Calculated properties

HSE06 + SOC run on copper vanadium oxide CuVO₄ in Imma, orthorhombic finished: intrinsic S at 900 K = 265 μV/K
r²SCAN + SOC run on tantalum ruthenium boride Ta₃Ru₅B₂ in P4/mbm, tetragonal (remark: The undoped crystal's own electrons and holes change the coefficient by 10 μV/K or more up to 10²¹ per cm³ at 300 K, up to 10²¹ at 600 K and up to 10²¹ at 900 K, and the second set's often at heavier doping and lower temperature too. Those values, of which some even have their sign reversed, hang on the overlap, and on giving electrons and holes the same relaxation time. r2SCAN can close a real gap. HSE06 gives these bands no gap) finished: intrinsic S at 300 K = -3 μV/K, intrinsic S at 600 K = -5 μV/K, intrinsic S at 900 K = -7 μV/K
HSE06 + SOC run on Ag₃PO₄ (silver orthophosphate) in C2/c, monoclinic finished: intrinsic S at 900 K = -615 μV/K
HSE06 + SOC run on Li2BaMg2Ge2 in R-3m finished: undoped a-axis Seebeck coefficient at 300 K = -14 μV/K, undoped a-axis Seebeck coefficient at 600 K = -1 μV/K, undoped a-axis Seebeck coefficient at 900 K = 4 μV/K, Seebeck coefficient S_c of the undoped material at 300 K = -134 μV/K, Seebeck coefficient S_c of the undoped material at 600 K = -144 μV/K, Seebeck coefficient S_c of the undoped material at 900 K = -146 μV/K
r²SCAN + SOC run on stannite InZn₂CuS₄ in I4̄2m, tetragonal (remark: The undoped crystal's own electrons and holes change the coefficient by 10 μV/K or more up to 10¹⁸ per cm³ at 900 K, and the second set's often at heavier doping and lower temperature too. Those values hang on the gap, and on giving electrons and holes the same relaxation time. r2SCAN usually makes a gap too narrow. HSE06 gives these bands a gap of 2.04 eV) finished: intrinsic S at 900 K = -496 μV/K
r²SCAN + SOC run on bismuth gallium sulfide BiGaS₃ in Ama2, orthorhombic finished: undoped a-axis Seebeck coefficient at 900 K = -40 μV/K, S_b (undoped, 900 K) = -644 μV/K, Seebeck coefficient S_c of the undoped material at 900 K = -211 μV/K
r²SCAN + SOC run on Cu₃AsO₄ in I4̄2m, tetragonal (remark: The undoped crystal's own electrons and holes change the coefficient by 10 μV/K or more up to 10²¹ per cm³ at 300 K, up to 10²¹ at 600 K and up to 10²¹ at 900 K, and the second set's often at heavier doping and lower temperature too. Those values, of which some even have their sign reversed, hang on the overlap, and on giving electrons and holes the same relaxation time. r2SCAN can close a real gap. HSE06 gives these bands a gap of 0.39 eV) finished: intrinsic S at 300 K = -17 μV/K, intrinsic S at 600 K = -49 μV/K, intrinsic S at 900 K = -66 μV/K
r²SCAN + SOC run on CdAg₂SiTe₂Se₂ in C2, monoclinic (remark: The undoped crystal's own electrons and holes change the coefficient by 10 μV/K or more up to 10¹⁹ per cm³ at 900 K, and the second set's often at heavier doping and lower temperature too. Those values hang on the gap, and on giving electrons and holes the same relaxation time. r2SCAN usually makes a gap too narrow. HSE06 gives these bands a gap of 1.18 eV) finished: intrinsic S at 600 K = -447 μV/K, intrinsic S at 900 K = -300 μV/K
r²SCAN + SOC run on ordered W₀.₂₅Mo₀.₇₅SeS in P3m1, trigonal (remark: The undoped crystal's own electrons and holes change the coefficient by 10 μV/K or more up to 10¹⁸ per cm³ at 600 K and up to 10¹⁹ at 900 K, and the second set's often at heavier doping and lower temperature too. Those values hang on the gap, and on giving electrons and holes the same relaxation time. r2SCAN usually makes a gap too narrow. HSE06 gives these bands a gap of 0.90 eV) finished: undoped a-axis Seebeck coefficient at 300 K = -287 μV/K, undoped a-axis Seebeck coefficient at 600 K = -140 μV/K, undoped a-axis Seebeck coefficient at 900 K = -89 μV/K
r²SCAN + SOC run on calcium bismuth oxide CaBi₂O₆ in P4₂/mnm, tetragonal (remark: The undoped crystal's own electrons and holes change the coefficient by 10 μV/K or more up to 10¹⁹ per cm³ at 300 K, up to 10²⁰ at 600 K and up to 10²¹ at 900 K, and the second set's often at heavier doping and lower temperature too. Those values, of which some even have their sign reversed, hang on the gap, and on giving electrons and holes the same relaxation time. r2SCAN usually makes a gap too narrow. HSE06 gives these bands a gap of 0.99 eV) finished: intrinsic S at 300 K = -196 μV/K, intrinsic S at 600 K = -135 μV/K, intrinsic S at 900 K = -121 μV/K
r²SCAN + SOC run on ordered W₀.₇₅Mo₀.₂₅Se₂ in P6̄m2, hexagonal (remark: The undoped crystal's own electrons and holes change the coefficient by 10 μV/K or more up to 10¹⁸ per cm³ at 900 K, and the second set's often at heavier doping and lower temperature too. Those values hang on the gap, and on giving electrons and holes the same relaxation time. r2SCAN usually makes a gap too narrow. HSE06 gives these bands a gap of 1.31 eV) finished: intrinsic S at 600 K = -90 μV/K, intrinsic S at 900 K = -8 μV/K
r²SCAN + SOC run on Ca4PNSe in Cmcm finished: intrinsic S at 600 K = -188 μV/K, intrinsic S at 900 K = -138 μV/K
HSE06 + SOC run on CaGa2P2 in P63/mmc finished: intrinsic S at 600 K = 64 μV/K, intrinsic S at 900 K = 10 μV/K
r²SCAN + SOC run on Be2GeSiP4 in I-4 finished: intrinsic S at 600 K = 40 μV/K, intrinsic S at 900 K = 97 μV/K
HSE06 + SOC run on WSe2 in P-6m2 finished: intrinsic S at 900 K = -76 μV/K
HSE06 + SOC run on La₄N₂Te₂Se in C2/m, monoclinic finished: intrinsic S at 600 K = 79 μV/K, intrinsic S at 900 K = 17 μV/K
r²SCAN + SOC run on CuAs₃O₈ in C2/m, monoclinic (remark: The undoped crystal's own electrons and holes change the coefficient by 10 μV/K or more up to 10²⁰ per cm³ at 300 K, up to 10²¹ at 600 K and up to 10²¹ at 900 K, and the second set's often at heavier doping and lower temperature too. Those values, of which some even have their sign reversed, hang on the gap, and on giving electrons and holes the same relaxation time. r2SCAN usually makes a gap too narrow. HSE06 gives these bands a gap of 0.96 eV; The holes are so heavy that they may hop rather than move in bands, which the calculation assumes) finished: thermoelectric power of the undoped crystal along its least conducting principal axis at 300 K = -119 μV/K, thermoelectric power of the undoped crystal along its least conducting principal axis at 600 K = -74 μV/K, thermoelectric power of the undoped crystal along its least conducting principal axis at 900 K = -68 μV/K
HSE06 + SOC run on SrCaMgP2 in Cmc21 finished: intrinsic S at 900 K = -361 μV/K
HSE06 + SOC run on GaHgSbTe in R3m, rhombohedral finished: intrinsic S at 300 K = -61 μV/K, intrinsic S at 600 K = -65 μV/K, intrinsic S at 900 K = -68 μV/K
r²SCAN + SOC run on Ag₂SiTe₂Se in Cmc2₁, orthorhombic (remark: The undoped crystal's own electrons and holes change the coefficient by 10 μV/K or more up to 10¹⁸ per cm³ at 600 K and up to 10¹⁹ at 900 K, and the second set's often at heavier doping and lower temperature too. Those values hang on the gap, and on giving electrons and holes the same relaxation time. r2SCAN usually makes a gap too narrow. HSE06 gives these bands a gap of 1.03 eV) finished: undoped a-axis Seebeck coefficient at 600 K = -29 μV/K, undoped a-axis Seebeck coefficient at 900 K = 97 μV/K, S_b (undoped, 600 K) = -362 μV/K, S_b (undoped, 900 K) = -155 μV/K, Seebeck coefficient S_c of the undoped material at 600 K = -497 μV/K, Seebeck coefficient S_c of the undoped material at 900 K = -309 μV/K
HSE06 + SOC run on Ba4As2S in I-42d finished: intrinsic S at 900 K = -390 μV/K
HSE06 + SOC run on barium strontium gallium arsenide Ba₂SrGa₂As₄ in C2/m, monoclinic finished: Seebeck coefficient S of the undoped material in its most conductive direction at 300 K = -755 μV/K, Seebeck coefficient S of the undoped material in its most conductive direction at 600 K = -427 μV/K, Seebeck coefficient S of the undoped material in its most conductive direction at 900 K = -305 μV/K, intrinsic Seebeck coefficient along the second most conductive axis at 300 K = 478 μV/K, intrinsic Seebeck coefficient along the second most conductive axis at 600 K = 368 μV/K, intrinsic Seebeck coefficient along the second most conductive axis at 900 K = 319 μV/K
HSE06 + SOC run on calcium gallium antimonide Ca₅Ga₂Sb₆ in Pbam, orthorhombic finished: undoped a-axis Seebeck coefficient at 300 K = 53 μV/K, undoped a-axis Seebeck coefficient at 600 K = 68 μV/K, undoped a-axis Seebeck coefficient at 900 K = 60 μV/K, S_b (undoped, 300 K) = -407 μV/K, S_b (undoped, 600 K) = -257 μV/K, S_b (undoped, 900 K) = -197 μV/K
HSE06 + SOC run on zirconium tin selenide ZrSn₂Se₄ in Pbam, orthorhombic finished: undoped a-axis Seebeck coefficient at 600 K = 833 μV/K, undoped a-axis Seebeck coefficient at 900 K = 600 μV/K, S_b (undoped, 600 K) = 847 μV/K, S_b (undoped, 900 K) = 619 μV/K, Seebeck coefficient S_c of the undoped material at 600 K = -519 μV/K, Seebeck coefficient S_c of the undoped material at 900 K = -354 μV/K
r²SCAN + SOC run on SrCaZnBi2 in Cmc21 (remark: The undoped crystal's own electrons and holes change the coefficient by 10 μV/K or more up to 10¹⁹ per cm³ at 300 K, up to 10²⁰ at 600 K and up to 10²⁰ at 900 K, and the second set's often at heavier doping and lower temperature too. Those values, of which some even have their sign reversed, hang on the overlap, and on giving electrons and holes the same relaxation time. r2SCAN can close a real gap. HSE06 gives these bands no gap) finished: Seebeck coefficient S_c of the undoped material at 300 K = 36 μV/K, Seebeck coefficient S_c of the undoped material at 600 K = 43 μV/K, Seebeck coefficient S_c of the undoped material at 900 K = 48 μV/K
r²SCAN + SOC run on orthorhombic antiperovskite Ba₃GeO (remark: The undoped crystal's own electrons and holes change the coefficient by 10 μV/K or more up to 10¹⁹ per cm³ at 600 K and up to 10²⁰ at 900 K, and the second set's often at heavier doping and lower temperature too. Those values hang on the gap, and on giving electrons and holes the same relaxation time. r2SCAN usually makes a gap too narrow. HSE06 gives these bands a gap of 0.57 eV) finished: intrinsic S at 300 K = -114 μV/K, intrinsic S at 600 K = -18 μV/K, intrinsic S at 900 K = -6 μV/K
r²SCAN + SOC run on β-PbO2 in P42/mnm (remark: The undoped crystal's own electrons and holes change the coefficient by 10 μV/K or more up to 10²⁰ per cm³ at 300 K, up to 10²¹ at 600 K and up to 10²¹ at 900 K, and the second set's often at heavier doping and lower temperature too. Those values, of which some even have their sign reversed, hang on the overlap, and on giving electrons and holes the same relaxation time. r2SCAN can close a real gap. HSE06 gives these bands a gap of 0.07 eV) finished: undoped a-axis Seebeck coefficient at 300 K = -26 μV/K, undoped a-axis Seebeck coefficient at 600 K = -14 μV/K, undoped a-axis Seebeck coefficient at 900 K = -10 μV/K, Seebeck coefficient S_c of the undoped material at 300 K = -23 μV/K, Seebeck coefficient S_c of the undoped material at 600 K = -35 μV/K, Seebeck coefficient S_c of the undoped material at 900 K = -36 μV/K
r²SCAN + SOC run on Bi₂WO₆ (BWO) in P4₂/mnm, tetragonal finished: intrinsic S at 900 K = -77 μV/K
HSE06 + SOC run on barium calcium telluride BaCa₂Te₃ in P3̄m1, trigonal finished: intrinsic S at 900 K = -266 μV/K
HSE06 + SOC run on InS in P-6m2 finished: intrinsic S at 900 K = -404 μV/K
r²SCAN + SOC run on ordered GeTe₀.₈Se₀.₂ in C2/m, monoclinic (remark: The undoped crystal's own electrons and holes change the coefficient by 10 μV/K or more up to 10¹⁸ per cm³ at 300 K, up to 10¹⁹ at 600 K and up to 10²⁰ at 900 K, and the second set's often at heavier doping and lower temperature too. Those values hang on the gap, and on giving electrons and holes the same relaxation time. r2SCAN usually makes a gap too narrow. HSE06 gives these bands a gap of 0.28 eV) finished: thermoelectric power of the undoped crystal along its least conducting principal axis at 300 K = 87 μV/K, thermoelectric power of the undoped crystal along its least conducting principal axis at 600 K = 55 μV/K, thermoelectric power of the undoped crystal along its least conducting principal axis at 900 K = 25 μV/K
r²SCAN + SOC run on AuSb₂S₂ in P2₁/m, monoclinic (remark: The undoped crystal's own electrons and holes change the coefficient by 10 μV/K or more up to 10²¹ per cm³ at 300 K, up to 10²¹ at 600 K and up to 10²¹ at 900 K, and the second set's often at heavier doping and lower temperature too. Those values hang on the overlap, and on giving electrons and holes the same relaxation time. r2SCAN can close a real gap. HSE06 gives these bands no gap) finished: Seebeck coefficient S of the undoped material in its most conductive direction at 300 K = -1 μV/K, Seebeck coefficient S of the undoped material in its most conductive direction at 600 K = -2 μV/K, Seebeck coefficient S of the undoped material in its most conductive direction at 900 K = -1 μV/K, intrinsic Seebeck coefficient along the second most conductive axis at 300 K = 23 μV/K, intrinsic Seebeck coefficient along the second most conductive axis at 600 K = 35 μV/K, intrinsic Seebeck coefficient along the second most conductive axis at 900 K = 41 μV/K